Simulation summary

Cs2K in P42/mnm by r2SCAN → ΔHf 0.01 eV per atom
Mo19FeSi40 in C222 by r2SCAN → ΔHf -0.41 eV per atom
tetragonal silver lead fluoride (AgPb₃F₈) in No. 127 by HSE06+D3 → ΔHf -2.07 eV per atom
triclinic Sn₁₅RhMg₇TlO₄₀ in No. 1 by HSE06 → ΔHf -1.80 eV per atom
trigonal hafnium titanium carbide (HfTi₂C₂) in No. 164 by r2SCAN → ΔHf -0.84 eV per atom
tetragonal Ni-Pd-Al compound Ni₇PdAl₂ in No. 83 by r2SCAN → ΔHf -0.31 eV per atom
triclinic barium titanium nitride (Ba₄TiN₄) in No. 2 by r²SCANh → ΔHf -1.02 eV per atom
trigonal Ba₂P₂S₆ in No. 164 by r²SCAN+rVV10 → ΔHf -1.36 eV per atom
triclinic Ni₄OF₆ in No. 2 by r²SCAN+U → ΔHf -2.04 eV per atom
monoclinic rubidium cadmium oxide (Rb₂CdO₂) in No. 8, nonmagnetic calculation by r2SCAN → ΔHf -1.05 eV per atom
Li3TiTaSi2O10 in Cmme by PBEsol → ΔHf -2.76 eV per atom
orthorhombic Ba₃CaP₈F₄₈ in No. 42 by HSE06+D3 → ΔHf -3.05 eV per atom
BeAl2Si34C36 in Cm, no spin by r2SCAN → ΔHf -0.24 eV per atom
orthorhombic Tc-Co compound Tc₃Co in No. 25 by r2SCAN → ΔHf 0.03 eV per atom
orthorhombic Lu-Sc-Mg-Rh compound LuScMg₄Rh₄ in No. 38 by r2SCAN → ΔHf -0.56 eV per atom
tetragonal iridium aluminum hydride (Ir₁₆Al₁₆H) in No. 139, nonmagnetic calculation by r2SCAN → ΔHf -0.96 eV per atom